DFT results

| Formula | Case | Theory | Remark | Lower-bound log₁₀ uptake-rate ratio, oxidised TiN/HfO2, at 150 °C | Upper end of the estimated range of log10 of the oxidized TiN to HfO2 uptake rate ratio at 150 °C |
|---|---|---|---|---|---|
| TiN(111) with a monolayer of O occupying the next N sites and an H:O ratio of 1:3 in that layer, versus amorphous HfO2 with 6.7 OH per nm² | initial uptake of tetrakis(dimethylamido)hafnium after the inhibitor trimethoxy(propyl)silane (100 Pa; a full layer wherever it stays), partial pressure of the precursor: 10 Pa | transition-state theory on r2SCAN+rVV10 (no better than guessing on published processes) | this method missed its lab check on sticking probabilities; first steps on ideal surfaces, not a film's selectivity; one patch of a glass that a learned potential made; the limits are for a further step that takes 1 s or no time; this approach missed its lab check on selectivity; uptake on oxidised TiN may be too high | -15.0 | -3.2 |